Q: What does r2SCAN+rVV10 give for PbBrF in P4/nmm?
A: The formation energy per atom is -1.9 eV per atom.

Task: estimate the r2SCAN result for the (310) surface plane of Si2O3Se in Ima2, No. 46 (remark: may be polar).
Answer: surface energy σ 1.1 J/m²